With r2SCAN meta-GGA, we obtain for YAgIn$_6$ (Cmmm, orthorhombic) a reflectivity (450 nm) of 75 %, a reflectivity (550 nm) of 77 %, a reflectivity (633 nm) of 78 % and a reflectivity (650 nm) of 79 %.

Calculations on K$_2$ZrGe$_2$O$_6$ (C2/m, monoclinic) with r2SCAN shifted to the HSE06 gap yield a refractive index n along [010] at λ = 589 nm of 1.87, a refractive index (589 nm, 6° from c) of 1.87 and a refractive index at 589 nm nearly normal to the bc plane of 1.89.

With HSE06 hybrid DFT, we obtain for La$_3$BS$_6$ (Cmc2$_1$, orthorhombic) a calculated minimum direct band gap of 2.76 eV and a calculated band gap with SOC of 2.72 eV.

Calculations on Li4Np3S8 (R-3m) with HSE06 hybrid DFT yield a calculated VBM–CBM gap of 2.4 eV.